DFT results

With r2SCAN on HSE06 geometries, we obtain for substitutional C on the N site neighboring substitutional C on the N site in hexagonal boron nitride (at the measured lattice, charge +1, spin 1/2, about C2v symmetry, nucleus: B with 1 N at 1.42 Å and 2 C at 1.51 Å, 1.51 Å from the atom with the most spin) (remark: in a test radical the isotropic part was over 25% off the all-electron value) an isotropic ¹¹B hyperfine coupling constant of -19.8 MHz and a b(¹¹B) (A∥ = a + 2b) of 1.88 MHz.